First-principles data

compound & space group & method & formation energy [eV/atom] \\
\hline
LiGeBO3 & P-1, triclinic & DFT (r2SCAN) & -2.12 \\
RbMgSb & P4/nmm & r2SCAN+rVV10 & -0.73 \\
RuRh3B4 & Pmm2 & DFT (r2SCAN) & -0.39 \\
BaPrMn2O5 & P4/mmm & DFT (r2SCAN) & -2.77 \\